Computed values

A nitrogen–hydrogen defect pair (N_O–H_i) in α-quartz silica in P3221 (net charge 0 e) was studied in r²SCAN (remark: such values missed their lab check), where its initial-state O 1s binding-energy shift from the perfect crystal (one atom 3.1 Å from the defect's centre, the lower in value of 2 sorts there) equals -0.11 eV, its initial-state O 1s binding-energy shift from the perfect crystal (one atom 3.1 Å from the defect's centre, the higher in value of 2 sorts there) equals -0.02 eV and its initial-state O 1s binding-energy shift from the perfect crystal (mean over 2 atoms 3.2 Å from the defect's centre) equals 0.03 eV.

Within r²SCAN, the platinum interstitial (Pt_i) in alpha-alumina (net charge 0 e) (remark: such values missed their lab check) is found to have an initial-state O 1s binding-energy shift from the perfect crystal (one atom 2.8 Å from the defect's centre, the higher in value of 2 sorts there) of 0.21 eV, an initial-state O 1s binding-energy shift from the perfect crystal (one atom 2.9 Å from the defect's centre) of 0.11 eV, an initial-state O 1s binding-energy shift from the perfect crystal (one atom 3.3 Å from the defect's centre, the lower in value of 2 sorts there) of -0.03 eV, an initial-state O 1s binding-energy shift from the perfect crystal (one atom 3.3 Å from the defect's centre, the higher in value of 2 sorts there) of 0.55 eV and an initial-state O 1s binding-energy shift from the perfect crystal (one atom 3.6 Å from the defect's centre) of 0.49 eV.